formula, space group, system, theory, remark, result, observed
La3YAl8, P3m1, -, PBEsol, -, electrical resistivity at 300 K 66 uOhm cm, -
AsScSeTe2, R-3m, -, rVV10, -, calculated band gap E_g 0.3 eV, -
TiNbGa2, P4/mmm, -, PBEsol, -, density of states within about 0.2 eV of the Fermi energy 0.504 states/eV per atom; average Fermi velocity 5.028 10⁵ m/s; shear modulus (VRH average) 61.38 GPa; Hill-averaged Young's modulus 161.7 GPa; C11 174.9 GPa; C12 137.8 GPa, -
AgZn2I5, P1, -, r2SCAN, -, "lowest ω_opt(Γ) (< 0 if imaginary) 17.21 cm⁻¹; relative permittivity ε_r (electronic contribution, averaged over directions) 4.135; isotropically averaged refractive index n(λ → ∞) 2.034", -
In2PdClBr3, Amm2, -, vdW-DF3-opt1, -, volume 31 Å³/atom, -
delta-Al3Ni2, -, -3% uniaxial strain along [11-20], HISS, -, calculated band gap E_g 0.0 eV, -
Ag3SO4F, P-43m, at 8 GPa, PBEsol+D3(BJ), without LO-TO splitting, highest-frequency Γ mode without LO–TO splitting 1051 cm⁻¹, -
Mg4Hg3S6Se, R3m, at 1 GPa, PBEsol, -, lowest ω_opt(Γ) (< 0 if imaginary) 14.87 cm⁻¹, -
CsRb2Ir3S6, Cm, -1% biaxial strain in the (001) plane, MS-B86bl, -, energy relative to the unstrained structure 2.749 meV/atom; average in-plane stress (tensile positive) -1.939 GPa, -
La4Sc, R-3m, -, r2SCAN, without LO-TO splitting, highest-frequency Γ mode without LO–TO splitting 148 cm⁻¹, -
Hf3Sn, P63/mmc, -, HSE06, -, volume 22 Å³/atom, -
InAl3As2P2, P3m1, -, PET-OMat-S (machine-learned potential), without LO-TO splitting, highest-frequency Γ mode without LO–TO splitting 435 cm⁻¹, -
MgAl2SnO6, R3, -, TASK, -, calculated E_g^dir 5.156 eV, -
SnSi7, I-42m, -, HSE06, -, calculated E_g^dir 1.188 eV, -
VMoSi3Ge, Cm, -, MS-PBEl, doubtful: it includes the strain energy of another functional's geometry, mixing enthalpy with respect to C2/m VMoSi4 and C2/m VMoGe4 16.08 meV/atom, -
Cd4PbS4Se, R3m, -, r2SCAN, -, calculated E_g^dir 1.391 eV, -
GaAlP2, P-4m2, -0.5% biaxial strain in the (001) plane, r2SCAN, -, a-axis length 3.845 Å; c-axis lattice parameter 5.483 Å; density ρ 3.251 g cm⁻³; average nearest-neighbor distance 2.361 Å; shortest Ga–neighbor distance in the first coordination shell 2.362 Å; longest Ga–X distance (X = first-shell neighbor) 2.362 Å, -
BaPt2Li4, I4/mmm, -, HSE06, -, lowest ω_opt(Γ) (< 0 if imaginary) 35.24 cm⁻¹, -
BaMg2SeS2, Immm, +3% uniaxial strain along [001], PBEsol, -, static dielectric constant κ 15, -
ZrRhSb, F-43m, -, HSE06, -, calculated E_g^dir 2.537 eV, -
BaPdAs2, Cmcm, -, PET-MAD-S 1.6 (machine-learned potential), -, lowest ω_opt(Γ) (< 0 if imaginary) 58.97 cm⁻¹, -
NbTa2Mo, Fm-3m, -, rSCAN, -, density of states within about 0.2 eV of the Fermi energy 1.077 states/eV per atom; average Fermi velocity 6.004 10⁵ m/s, -
CsRb2TcO4, I-4, -, HISS, doubtful, harmonic mean of the directional hole effective masses 7.773 mₑ, -
Zr2TaNbO8F2, P2, +2.25% biaxial strain in the (001) plane, HSE06, -, lowest ω_opt(Γ) (< 0 if imaginary) 102.5 cm⁻¹, -
Mg2CdZnO4, P-4m2, +1% biaxial strain in the (001) plane, rMS-RPBEl, -, volume 13 Å³/atom, -
Rb2PdH6, Fm-3m, -, HSE06, -, calculated band gap E_g 4.5 eV, -
TiSiO4, I41md, -, r2SCAN+rVV10, -, ΔH_f -3.1 eV/atom, -
MgCdZnTeO6, R3, -, SevenNet-l3i5 (machine-learned potential), -, C44 46.01 GPa; VRH Poisson's ratio 0.310; polycrystalline P-wave velocity 5.758 km s⁻¹; transverse acoustic velocity v_T in polycrystalline form 3.020 km s⁻¹; elastic Debye temperature θ_D 441.3 K, -
Nb2Pt3, I4/mmm, -, r2SCAN+SOC, -, density of states within about 0.2 eV of the Fermi energy 0.522 states/eV per atom, -
zincblende GaN, F-43m, -, r2SCAN, -, "κ_l,avg (300 K) 220.9 W/m-K; κ_l,avg (300 K, no isotope scattering) 316.5 W/m-K", "GaN (phase not stated): thermal conductivity = 2.1 W/(cm K) (298 K, high-quality single crystal)"
Cs3RbTe2, P-4m2, -, PBEsol, -, electron effective mass m* 0.31 mₑ, -
Cd5S3Se2, I-4m2, "+2% uniaxial strain along [001], other dimensions held", Stillinger-Weber (force field), without LO-TO splitting, highest-frequency Γ mode without LO–TO splitting 369 cm⁻¹, -